First-principles data

Task: estimate the PBEsol result for YScCSe [P-3m1].
Answer: lowest optical phonon at the zone centre (negative if imaginary) 83.66 cm⁻¹